Computed values

Q: What does r2SCAN give for IrNi3Si4 in Cc (+1.6% uniaxial strain along [001])?
A: The longest distance from Ir to its first shell of neighbours is 2.475 Å and the mean transverse strain is -0.495 %.